Computed values

Sr2CuO4 (space group I4/mmm), (001) surface, film thickness 6.0 Å by PBE+D3(BJ) -> work function Φ 3.8 eV
MoGeSi (space group I4mm), (110) surface, film thickness 11.5 Å by PBEsol -> work function Φ 4.3 eV
HfRh3 (space group Pm-3m), (111) surface, 9.1 Å film by r2SCAN -> work function Φ 4.6 eV
MoSe2 (space group P21/m), freestanding sheet, 2 monolayers by LDA (remark: doubtful: the result may have an error that comes from the set-up or the analysis) -> work function Φ 5.4 eV [expt.: MoSe2 (phase not stated): work function = 4.3 eV (monolayer, 298 K, n-type, transferred onto graphene on SiC, Kelvin probe microscopy)]